{"formula": "chalcopyrite AgInS2", "sg": "I-42d", "xc": "DFT-PBE", "ΔHf [eV atom⁻¹]": -0.43}
{"formula": "3R-niobium disulfide", "sg": "#160", "case": "isolated sheet, 1 layer", "xc": "PET-OMat-S (machine-learned potential)", "remark": "doubtful: it includes the strain energy of another functional's geometry", "ΔHf [eV atom⁻¹]": -1.02}
{"formula": "HfSnTeS3", "sg": "#6", "xc": "LAK", "remark": "doubtful: it includes the strain energy of another functional's geometry", "ΔHf [eV atom⁻¹]": -0.94}
{"formula": "ScInN2", "sg": "P2/m", "xc": "PET-MAD-S 1.6 (machine-learned potential)", "ΔHf [eV atom⁻¹]": -1.07}
{"formula": "ordered Mg0.75Zn0.25S0.25Se0.25Te0.5", "sg": "#6", "xc": "PET-OMat-S (machine-learned potential)", "ΔHf [eV atom⁻¹]": -0.94}
{"formula": "indium gallium aluminum nitride (InGaAlN3)", "sg": "#4", "xc": "PET-OMAD-S+D3(BJ) (machine-learned potential)", "ΔHf [eV atom⁻¹]": -0.77}
{"formula": "Hf2RuNi", "sg": "P4/mmm", "xc": "DFT-PBE", "ΔHf [eV atom⁻¹]": -0.59}
{"formula": "AgPtAu", "sg": "C2/c", "xc": "PET-OMat-S (machine-learned potential)", "ΔHf [eV atom⁻¹]": 0.00}